Computed values

* single Cu adatom at a close-packed step on vicinal Mo(110): RPBE (remark: the same calculation in r2SCAN+rVV10 missed its lab check on barriers) activation energy for adatom hopping on the upper terrace 0.200 eV, step-edge diffusion barrier (hopping along the step's foot) 0.296 eV, step-down diffusion barrier via the hopping mechanism, relative to the upper-edge site 0.410 eV, Ehrlich–Schwoebel barrier for hopping (step-descent saddle energy minus terrace saddle energy) 0.288 eV, downhill exchange barrier at the step, from the upper edge 1.025 eV, Ehrlich–Schwoebel barrier for exchange (step-descent saddle energy minus terrace saddle energy) 0.903 eV
* monoclinic (P21/c) HfO2 with Ce on 6.25% of the cation sites, clamped to the polar phase's (111) plane at -2% biaxial strain, in its own lowest orientation, one quasi-random Hf30Ce2O64 cell: r2SCAN meta-GGA (remark: not checked against measurements; the monoclinic phase is strongly distorted) mean static dielectric constant at fixed strain 23.0, εr,⊥ (static, clamped), long axis ~55° and twofold axis ~55° to the film's normal, normal within its acute angle 22.3, direction-averaged optical permittivity 4.68, smallest principal component of the clamped static dielectric tensor 15.9, intermediate principal low-frequency dielectric constant at constant strain, ionic plus electronic 22.0, ε_max^S (static, largest principal value) 31.2
* OH-terminated β-Ga2O3(010) with 5.8 terminal OH/nm² plus 5.8 bridging OH/nm², reaction O-H* + ZrCl4 → O-ZrCl3* + HCl (first ligand exchange), 1.37 nm² slab cell: r2SCAN+rVV10 change in zero-point energy on adsorption, before reaction 0.03 eV
* gas-phase reaction Zr(OtBu)4 + H2O → Zr(OH)(OtBu)3 + tBuOH: r2SCAN-D4//PBE0-D3(BJ) (remark: not checked against measurements) enthalpy of reaction at 298 K 15.0 kJ mol⁻¹